DFT results

K4Mg4Sb3As (I4mm)
functional: DFT-LDA
energy of mixing from KMgAs and KMgSb in the P4/nmm structure: 7.979 meV/atom

ordered KMgSb0.5As0.5 (Imma, #74)
functional: LDA (VWN)
remark: doubtful: it includes the strain energy of another functional's geometry
energy of mixing from KMgAs and KMgSb in the P4/nmm structure: 9.864 meV/atom